Crystal & Symmetry & Case & Method & Result \\
\hline
Zn$_6$S$_2$SeTe$_3$ & No. 8 & - & LDA & mean distance from the Zn site to its 4 nearest neighbours 2.474 Å \\
Ti$_2$Te$_2$P & - & 2D slab & r2SCAN & formation energy -1.0 eV/atom \\